{"compound": "isolated neutral Kr–Cs diatomic system", "system": "lowest electronic state found, relative to the separate atoms", "method": "scalar-relativistic CCSD(T)", "remark": "not checked against measurements", "interaction energy (2.6 Å apart) [eV]": 1.893, "interaction energy (2.8 Å apart) [eV]": 0.997, "interaction energy (3 Å apart) [eV]": 0.521, "interaction energy (3.25 Å apart) [eV]": 0.232, "interaction energy (3.5 Å apart) [eV]": 0.108, "interaction energy (3.75 Å apart) [eV]": 0.053}
{"compound": "isolated neutral C–Xe diatomic system", "system": "lowest electronic state found, relative to the separate atoms", "method": "scalar-relativistic PBE0", "remark": "not checked against measurements", "interaction energy (0.45 Å apart) [eV]": 942.7, "interaction energy (0.5 Å apart) [eV]": 706.6, "interaction energy (0.6 Å apart) [eV]": 409.5, "interaction energy (0.7 Å apart) [eV]": 250.0, "interaction energy (0.8 Å apart) [eV]": 161.7, "interaction energy (0.9 Å apart) [eV]": 107.9}
{"compound": "isolated neutral Ga–Pd diatomic system", "system": "lowest electronic state found, relative to the separate atoms", "method": "scalar-relativistic LDA", "remark": "not checked against measurements", "interaction energy (1.3 Å apart) [eV]": 34.59, "interaction energy (1.4 Å apart) [eV]": 19.93, "interaction energy (1.5 Å apart) [eV]": 10.70, "interaction energy (1.6 Å apart) [eV]": 4.888, "interaction energy (1.8 Å apart) [eV]": -0.987, "interaction energy (2 Å apart) [eV]": -3.060}
{"compound": "isolated neutral As–Ag diatomic system", "system": "lowest electronic state found, relative to the separate atoms", "method": "scalar-relativistic MP2", "remark": "not checked against measurements", "interaction energy (1.4 Å apart) [eV]": 25.38, "interaction energy (1.5 Å apart) [eV]": 15.39, "interaction energy (1.6 Å apart) [eV]": 9.005, "interaction energy (1.8 Å apart) [eV]": 2.289, "interaction energy (2 Å apart) [eV]": -0.377, "interaction energy (2.2 Å apart) [eV]": -1.298}
{"compound": "isolated neutral Mn–La diatomic system", "system": "lowest electronic state found, relative to the separate atoms", "method": "scalar-relativistic r2SCAN", "remark": "not checked against measurements; r2SCAN's free La atom has a configuration that isn't the lowest in CCSD(T)", "interaction energy (1 Å apart) [eV]": 136.2, "interaction energy (1.1 Å apart) [eV]": 81.78, "interaction energy (1.2 Å apart) [eV]": 49.16, "interaction energy (1.3 Å apart) [eV]": 29.16, "interaction energy (1.4 Å apart) [eV]": 16.75, "interaction energy (1.5 Å apart) [eV]": 9.099}
{"compound": "isolated neutral Os–Bi diatomic system", "system": "lowest electronic state found, relative to the separate atoms", "method": "scalar-relativistic LDA", "remark": "not checked against measurements; lacks spin-orbit coupling, which matters here", "interaction energy (2 Å apart) [eV]": -0.942, "interaction energy (2.2 Å apart) [eV]": -3.624, "interaction energy (2.4 Å apart) [eV]": -4.101}
{"compound": "isolated neutral Ti–Se diatomic system", "system": "lowest electronic state found, relative to the separate atoms", "method": "scalar-relativistic ωB97M-V", "remark": "not checked against measurements", "interaction energy (2 Å apart) [eV]": -3.092}
{"compound": "isolated neutral Cl–Y diatomic system", "system": "lowest electronic state found, relative to the separate atoms", "method": "scalar-relativistic r2SCAN", "remark": "not checked against measurements", "interaction energy (0.5 Å apart) [eV]": 1249.2, "interaction energy (0.6 Å apart) [eV]": 715.6, "interaction energy (0.7 Å apart) [eV]": 447.0, "interaction energy (0.8 Å apart) [eV]": 292.2, "interaction energy (0.9 Å apart) [eV]": 192.6, "interaction energy (1 Å apart) [eV]": 126.1}
{"compound": "isolated neutral Ti–Te diatomic system", "system": "lowest electronic state found, relative to the separate atoms", "method": "scalar-relativistic ωB97M-V", "remark": "not checked against measurements", "interaction energy (2 Å apart) [eV]": -0.364, "interaction energy (2.2 Å apart) [eV]": -2.341}
{"compound": "an isolated pair of neutral Al and Sc atoms", "system": "lowest electronic state found, relative to the separate atoms", "method": "scalar-relativistic LDA", "remark": "not checked against measurements", "interaction energy (0.15 Å apart) [eV]": 9661.6, "interaction energy (0.2 Å apart) [eV]": 5532.8, "interaction energy (0.25 Å apart) [eV]": 3479.0, "interaction energy (0.3 Å apart) [eV]": 2369.4, "interaction energy (0.35 Å apart) [eV]": 1687.2, "interaction energy (0.4 Å apart) [eV]": 1186.6}
{"compound": "an isolated pair of neutral Sr and Hg atoms", "system": "lowest electronic state found, relative to the separate atoms", "method": "scalar-relativistic Hartree-Fock", "remark": "not checked against measurements", "interaction energy (1.4 Å apart) [eV]": 53.66, "interaction energy (1.5 Å apart) [eV]": 37.85, "interaction energy (1.6 Å apart) [eV]": 27.25, "interaction energy (1.8 Å apart) [eV]": 14.71, "interaction energy (2 Å apart) [eV]": 8.288, "interaction energy (2.2 Å apart) [eV]": 4.821}
{"compound": "isolated neutral Sc–Se diatomic system", "system": "lowest electronic state found, relative to the separate atoms", "method": "scalar-relativistic LDA", "remark": "not checked against measurements", "interaction energy (2 Å apart) [eV]": -5.024}
{"compound": "isolated neutral Nb–Pt diatomic system", "system": "lowest electronic state found, relative to the separate atoms", "method": "scalar-relativistic CCSD(T)", "remark": "not checked against measurements; lacks spin-orbit coupling, which matters here", "interaction energy (1.1 Å apart) [eV]": 147.0, "interaction energy (1.2 Å apart) [eV]": 89.76, "interaction energy (1.3 Å apart) [eV]": 54.11, "interaction energy (1.4 Å apart) [eV]": 31.44, "interaction energy (1.5 Å apart) [eV]": 17.19, "interaction energy (1.6 Å apart) [eV]": 8.234}
{"compound": "isolated neutral O–Zn diatomic system", "system": "lowest electronic state found, relative to the separate atoms", "method": "scalar-relativistic PBE0", "remark": "not checked against measurements", "interaction energy (0.125 Å apart) [eV]": 11405.9, "interaction energy (0.15 Å apart) [eV]": 8209.5, "interaction energy (0.2 Å apart) [eV]": 4651.3, "interaction energy (0.25 Å apart) [eV]": 2906.7, "interaction energy (0.3 Å apart) [eV]": 1958.1, "interaction energy (0.35 Å apart) [eV]": 1351.3}
{"compound": "an isolated pair of neutral Al and In atoms", "system": "lowest electronic state found, relative to the separate atoms", "method": "scalar-relativistic LDA", "remark": "not checked against measurements", "interaction energy (0.2 Å apart) [eV]": 11291.4, "interaction energy (0.25 Å apart) [eV]": 6941.6, "interaction energy (0.3 Å apart) [eV]": 4599.7, "interaction energy (0.35 Å apart) [eV]": 3204.2, "interaction energy (0.4 Å apart) [eV]": 2266.1, "interaction energy (0.45 Å apart) [eV]": 1625.9}
{"compound": "an isolated pair of neutral Ar atoms", "system": "lowest electronic state found, relative to the separate atoms", "method": "scalar-relativistic ωB97M-V", "remark": "the same calculation in r2SCAN missed its lab check on noble gases' repulsion below 80 eV", "interaction energy (0.45 Å apart) [eV]": 1033.8, "interaction energy (0.5 Å apart) [eV]": 783.6, "interaction energy (0.6 Å apart) [eV]": 484.5, "interaction energy (0.7 Å apart) [eV]": 323.1, "interaction energy (0.8 Å apart) [eV]": 216.9, "interaction energy (0.9 Å apart) [eV]": 143.7}
{"compound": "isolated neutral H–Se diatomic system", "system": "lowest electronic state found, relative to the separate atoms", "method": "scalar-relativistic ωB97M-V", "remark": "not checked against measurements", "interaction energy (0.6 Å apart) [eV]": 47.24, "interaction energy (0.7 Å apart) [eV]": 26.95, "interaction energy (0.8 Å apart) [eV]": 14.48, "interaction energy (0.9 Å apart) [eV]": 6.824, "interaction energy (1 Å apart) [eV]": 2.175, "interaction energy (1.1 Å apart) [eV]": -0.586}
{"compound": "isolated neutral Ne–Sc diatomic system", "system": "lowest electronic state found, relative to the separate atoms", "method": "scalar-relativistic LDA", "remark": "not checked against measurements", "interaction energy (0.125 Å apart) [eV]": 10483.0, "interaction energy (0.15 Å apart) [eV]": 7657.7, "interaction energy (0.2 Å apart) [eV]": 4421.1, "interaction energy (0.25 Å apart) [eV]": 2759.6, "interaction energy (0.3 Å apart) [eV]": 1843.2, "interaction energy (0.35 Å apart) [eV]": 1304.7}
{"compound": "isolated neutral C–Hf diatomic system", "system": "lowest electronic state found, relative to the separate atoms", "method": "scalar-relativistic PBE0", "remark": "not checked against measurements", "interaction energy (0.5 Å apart) [eV]": 656.5, "interaction energy (0.6 Å apart) [eV]": 365.2, "interaction energy (0.7 Å apart) [eV]": 209.0}
{"compound": "isolated neutral Co–Xe diatomic system", "system": "lowest electronic state found, relative to the separate atoms", "method": "scalar-relativistic LDA", "remark": "not checked against measurements", "interaction energy (0.3 Å apart) [eV]": 8927.3, "interaction energy (0.35 Å apart) [eV]": 6006.3, "interaction energy (0.4 Å apart) [eV]": 4210.7, "interaction energy (0.45 Å apart) [eV]": 3004.7, "interaction energy (0.5 Å apart) [eV]": 2141.1, "interaction energy (0.6 Å apart) [eV]": 1153.2}
{"compound": "isolated neutral Ir–Bi diatomic system", "system": "lowest electronic state found, relative to the separate atoms", "method": "scalar-relativistic PBE0", "remark": "not checked against measurements; lacks spin-orbit coupling, which matters here", "interaction energy (2 Å apart) [eV]": 0.520, "interaction energy (2.2 Å apart) [eV]": -1.916, "interaction energy (2.4 Å apart) [eV]": -2.478}
{"compound": "an isolated pair of neutral Ca and V atoms", "system": "lowest electronic state found, relative to the separate atoms", "method": "scalar-relativistic PBE0", "remark": "not checked against measurements", "interaction energy (0.2 Å apart) [eV]": 8815.7, "interaction energy (0.25 Å apart) [eV]": 5543.5, "interaction energy (0.3 Å apart) [eV]": 3633.9, "interaction energy (0.35 Å apart) [eV]": 2460.6, "interaction energy (0.4 Å apart) [eV]": 1713.9, "interaction energy (0.45 Å apart) [eV]": 1233.8}
{"compound": "isolated neutral Ga–Cd diatomic system", "system": "lowest electronic state found, relative to the separate atoms", "method": "scalar-relativistic PBE0", "remark": "not checked against measurements", "interaction energy (2.2 Å apart) [eV]": 0.659, "interaction energy (2.4 Å apart) [eV]": 0.004, "interaction energy (2.6 Å apart) [eV]": -0.258}
{"compound": "an isolated pair of neutral Mo and Au atoms", "system": "lowest electronic state found, relative to the separate atoms", "method": "scalar-relativistic Hartree-Fock", "remark": "not checked against measurements", "interaction energy (1.4 Å apart) [eV]": 46.43, "interaction energy (1.5 Å apart) [eV]": 31.76, "interaction energy (1.6 Å apart) [eV]": 21.55, "interaction energy (1.8 Å apart) [eV]": 9.788, "interaction energy (2 Å apart) [eV]": 4.141, "interaction energy (2.2 Å apart) [eV]": 1.356}